First-principles data

[B3LYP-D4/C-PCM with no outer waters] [Zn(CH₄N₂O)(H₂O)₅]2+ cation in aqueous media, octahedral, singlet, ligand bound by 1 carbonyl O; ligand, in any protonation state: urea: bond length from Zn to the ligand's carbonyl O = 2.046 Å, shortest Zn–O(water) distance = 2.130 Å, longest Zn–water bond distance = 2.163 Å